* InGaZnO₄ quenched into the amorphous state at 270 K ps⁻¹, Ga atom (bonded to 4 O at 1.84 to 1.87 Å) (the higher in coupling of 2 such), undefected host, quenched structure no. 2: r²SCAN (remark: such values missed their lab check; a learned potential made the glass) NQCC C_Q for Ga-71 8.3 MHz, asymmetry parameter η of the electric field gradient tensor 0.43